Calculated properties

Calculations on fluorine-site oxygen (O$_{\mathrm{F}}$) in Li$_{2}$TiF$_{6}$ (P-31m) (O doping level: 16.7%) with PBEsol yield an a-axis length of 4.926 angstrom, a lattice constant c of 4.427 angstrom, a mean distance between the dopant and its 3 nearest neighbours of 2.015 angstrom and a ΔV$_{atom}$/V$_{atom}$ of 1.581 %.
With r2SCAN, we obtain for Hf$_{5}$Ti$_{2}$C$_{7}$ (P-1) an a-axis length of 3.226 angstrom, a lattice constant b of 7.218 angstrom and a lattice constant c of 7.891 angstrom.
With r2SCAN, we obtain for germanium-site antimony (Sb$_{\mathrm{Ge}}$) in CdGePAs (C2) (site fraction 1/10) an a-axis length of 8.347 angstrom, a lattice constant b of 11.21 angstrom, a lattice constant c of 5.850 angstrom, a mean distance between the dopant and its 4 nearest neighbours of 2.588 angstrom and a ΔV$_{atom}$/V$_{atom}$ of 2.233 %.
With r2SCAN, we obtain for Zn substituting for Ni (site 3 of 4) in CaY3Ni8 (Cm) (1 in 24) an a-axis length of 8.703 angstrom, a lattice constant b of 5.061 angstrom, a lattice constant c of 8.773 angstrom, a mean distance between the dopant and its 6 nearest neighbours of 2.530 angstrom and a ΔV$_{atom}$/V$_{atom}$ of 0.879 %.
With r2SCAN, we obtain for platinum-site gold (Au$_{\mathrm{Pt}}$) (next to 6 Te) in mitrofanovite Pt$_{3}$Te$_{4}$ (site fraction 1/12) an a-axis length of 4.020 angstrom, a lattice constant c of 36.77 angstrom, a mean distance between the dopant and its 6 nearest neighbours of 2.782 angstrom and a ΔV$_{atom}$/V$_{atom}$ of 0.100 %.
With r2SCAN, we obtain for Nb4B2SnS (P-6m2) an a-axis length of 3.336 angstrom, a lattice constant c of 12.73 angstrom, a crystallographic density D$_{x}$ of 7.367 g/cm3, an average nearest-neighbor distance of 2.387 angstrom and a closest atom–atom distance of 2.246 angstrom.
Calculations on a slab cut parallel to the (10-11) plane of Pd$_{7}$Ag$_{2}$ (~11 Å slab cut parallel to the {311} planes of the cubic parent structure) with PBEsol yield an a-axis length of 4.776 angstrom, a lattice constant b of 8.324 angstrom, an average nearest-neighbor distance of 2.692 angstrom and a vertical height h between the lowest and highest atoms of 9.506 angstrom.
Calculations on nickel-site silver (Ag$_{\mathrm{Ni}}$) in Ir$_{2}$Ni (I4/mmm) (site fraction 1/9) with PBEsol yield an a-axis length of 2.687 angstrom, a lattice constant c of 10.92 angstrom, a mean distance between the dopant and its 12 nearest neighbours of 2.677 angstrom and a ΔV$_{atom}$/V$_{atom}$ of 1.845 %.
With HSE06, we obtain for Ag substituting for Mg in Mg2PN3 (Cmc21) (1 in 16) an a-axis length of 9.746 angstrom, a lattice constant b of 5.673 angstrom, a lattice constant c of 4.705 angstrom, a mean distance between the dopant and its 4 nearest neighbours of 2.247 angstrom and a ΔV$_{atom}$/V$_{atom}$ of 0.890 %.
Calculations on Bi substituting for Si in Sc2Rh5B2Si (P4/mbm) (1 in 4) with r2SCAN yield an a-axis length of 9.132 angstrom, a lattice constant c of 3.168 angstrom, a mean distance between the dopant and its 8 nearest neighbours of 2.718 angstrom and a ΔV$_{atom}$/V$_{atom}$ of 2.610 %.
Calculations on hafnium-site zirconium (Zr$_{\mathrm{Hf}}$) (next to 1 C and 4 N) in Hf$_{8}$C$_{3}$N$_{4}$ (C2/m) (site fraction 1/16) with r2SCAN yield an a-axis length of 9.140 angstrom, a lattice constant b of 9.162 angstrom, a lattice constant c of 6.465 angstrom, a mean distance between the dopant and its 5 nearest neighbours of 2.308 angstrom and a ΔV$_{atom}$/V$_{atom}$ of 0.288 %.
Calculations on tellurium-site phosphorus (P$_{\mathrm{Te}}$) (site 2 of 3) in ordered Cd$_{0.5}$Hg$_{0.5}$Se$_{0.5}$Te$_{0.5}$ (P1) (site fraction 1/9) with r2SCAN yield an a-axis length of 4.464 angstrom, a lattice constant b of 8.979 angstrom, a lattice constant c of 9.968 angstrom, a mean distance between the dopant and its 4 nearest neighbours of 2.496 angstrom and a ΔV$_{atom}$/V$_{atom}$ of -2.058 %.